DFT results

compound & system & functional & remark & isotropic ¹¹⁵In hyperfine coupling [MHz] & principal ¹¹⁵In hyperfine value (smallest in size) [MHz] & principal ¹¹⁵In hyperfine value (middle in size) [MHz] & principal ¹¹⁵In hyperfine value (largest in size) [MHz] \\
\hline
a-InGaZnO$_4$ (cooling rate 3 K/ps) & In atom (neighbours O at 2.07, 2.19, 2.22, 2.29 and 2.38 Å; nearest metal Ga at 2.84 Å; 1.95 Å from the defect) with the most spin in its sphere at an O vacancy (charge +1; the missing O was bonded to 1 In, 1 Ga and 1 Zn; nearest metals Ga at 1.6 Å, Zn at 1.8 Å, In at 2.0 Å, Zn at 3.4 Å and In at 3.4 Å) & r²SCAN & not checked against measurements; a learned potential made the glass; this method's Ga and In couplings were 30 to 70% too small in two measured radicals; the isotropic part lacks core polarization; this form is never the stable one in HSE06 & 2368 & 2310 & 2314 & 2479 \\